DFT results

InGa2N3 [Cmc21] by DFT-HSE06 -> calculated lowest direct bandgap 2.21 eV, calculated energy gap including spin-orbit interaction 2.20 eV